Task: estimate the r2SCAN meta-GGA result for a La$_{4}$CoBi$_{2}$(100) slab in I4/mmm (film thickness 9.9 Å).
Answer: vacuum work function 2.86 eV

Task: estimate the HISS result for lanthanum indate (LaInO$_{3}$) in P2$_{1}$/m.
Answer: calculated widest gap in the density of states around E$_{F}$ 4.548 eV and calculated highest occupied to lowest unoccupied eigenvalue gap 4.548 eV